First-principles data

compound, symmetry, system, method, remark, result
Zn₂HgSe₃, "Cc, monoclinic", CB electrons, r2SCAN + SOC, -, highest power factor over relaxation time (300 K) 1.1 ×10¹⁰ W/(m K² s); highest power factor over relaxation time (600 K) 3.0 ×10¹⁰ W/(m K² s); highest power factor over relaxation time (900 K) 5.5 ×10¹⁰ W/(m K² s)
Ag₂YSbS₄, "P2/m, monoclinic", CB electrons, r2SCAN + SOC, "The undoped crystal's own electrons and holes change the coefficient by 10 μV/K or more up to 10¹⁸ per cm³ at 600 K and up to 10¹⁹ at 900 K, and the second set's often at heavier doping and lower temperature too. Those values hang on the gap, and on giving electrons and holes the same relaxation time. r2SCAN usually makes a gap too narrow. HSE06 gives these bands a gap of 0.79 eV", Seebeck coefficient at 900 K (doping 1e+18 per cm³) -64 μV/K; Seebeck coefficient at 900 K (doping 1e+19 per cm³) -334 μV/K; Seebeck coefficient at 900 K (doping 1e+20 per cm³) -235 μV/K; Seebeck coefficient at 900 K (doping 1e+21 per cm³) -98 μV/K
AlHg₂CuS₄, "I-4, tetragonal", -, HSE06 + SOC, -, undoped carriers of each sign (900 K) 1.4e+16 per cm³
IrLa₆O₁₂, "R-3, rhombohedral", -, r2SCAN, -, energy above hull 0.0 meV/atom; cohesive energy 6.54 eV/atom; density 6.64 g/cm³; formation energy with spin-orbit coupling -3.138 eV/atom